SevenNet-l3i5 (machine-learned potential) gives rhombohedral Ca3AsPO8 [R3m, rhombohedral] (remark: doubtful: the cell and its end members may not have kept one structure) an alloy formation enthalpy from the R-3m parent compounds Ca3P2O8 and Ca3As2O8 of 10.93 meV per atom.